Calculated properties

| formula | symmetry | case | method | remark | result |
|---|---|---|---|---|---|
| Mn adatom on a free-standing 1T-ZrS₂ monolayer with a nearest-neighbour S divacancy across the layer, one vacancy in the top and one in the bottom face | - | at its adsorption site | r2SCAN+rVV10 | the spin state depends on the k-mesh | Hirshfeld-partitioned spin magnetization on Mn 4.07 Bohr magnetons; total spin moment of the cell 3 Bohr magnetons |
| the reaction SiH2Cl2* → SiHCl2* + H* on Ni-terminated δ-Ni2Si(100) (axes b < a < c) | - | - | harmonic transition-state theory on optB88-vdW//rev-vdW-DF2 | the same calculation in rev-vdW-DF2 missed its lab check on barriers; it probably has a faster way to split | base-10 logarithm of the forward reaction rate constant in s⁻¹ at 200 °C 12.3; base-10 logarithm of the forward reaction rate constant in s⁻¹ at 300 °C 12.4; base-10 logarithm of the forward reaction rate constant in s⁻¹ at 400 °C 12.5; log10(k_rev/s⁻¹) at 300 °C, per site at unit coverages 11.7; log10 of the reaction probability per incident gas molecule at 300 °C 0.0 |
| bare Mo(110) | - | reaction MoOF4 → MoOF3* + F* at a full inhibitor layer of aniline (bound by aniline → C6H6N* + ½ H2; 2.6 per nm²), 1.54 nm² cell | rev-vdW-DF2//r2SCAN+rVV10 | not checked against measurements; the inhibitors move aside, over an unknown barrier; the top may be a constrained point on the way into the layer | transition-state energy relative to the separated reactants -0.13 eV |
| TiN | Fm3̄m | freestanding (100) thin film (t = 0.64 nm), 3 atomic layers thick, top surface covered by an ordered nitrogen overlayer at 5.6 atoms nm⁻² | RPBE on rescaled r2SCAN geometries | - | electronic density of states D(EF) per atom of the conducting material 0.412 states/(eV atom) |